DFT results

Q: What does HSE06, with r2SCAN's spin-orbit correction give for GeS2 [I-42d]?
A: The calculated bandgap of the photodiode absorber is 3.70 eV.

Task: estimate the HSE06, with r2SCAN's spin-orbit correction result for the cobalt scandium telluride CoScTe [F-43m].
Answer: calculated bandgap of the photodiode absorber 1.27 eV